According to r2SCAN, the substitutional Al-W pair (both on Cu sites) in copper (No. 225) (108-site cell, d_pair = 2.66 Å, site-to-site distance 2.53 Å, 4 host neighbors in common) has a shortest W-Cu distance of 2.55 Å and a displacement of W off the lattice site of 0.05 Å.